crystal	symmetry	system	method	result
PbBi2Po4	R-3m	neutral Pb-on-Bi antisite, 28-atom cell, from the pure elements	r²SCAN+rVV10	defect formation energy 0.03 eV
Co3LiGa2	P4/mmm, #123	-	PBEsol	bulk modulus 149 GPa
brownmillerite Ba2In2O5	-	Zn substitutional on In (Zn(In)) (6-fold site), 1 of 8 replaced	PBEsol	substitution energy 2.00 eV
TiCl2	-	sheet	rMS-RPBEl	ionization energy 4.08 eV